Simulation summary

With r2SCAN+D3(BJ)-ATM, we obtain for a (112̄0)-oriented AgSrBa₂ surface (R3m) (t_film = 9.0 Å) a work function of 2.42 eV. Calculations on Ba2PdAu3Zn4 (P-4m2) with HSEsol yield a density of states within about 0.4 eV of the Fermi level of 0.392 states/eV per atom.